First-principles data

r²SCAN gives Co4AlGe3 in R3, no. 146 a Js of 0.36 T and a DOS spin polarization at EF of 98 %.
r²SCAN predicts that HfZrSi2O8 in I-4m2, no. 119 has a Zr NQCC (absolute value) of 23.8 MHz and a maximum zirconium nuclear quadrupole resonance (NQR) frequency of 7.15 MHz.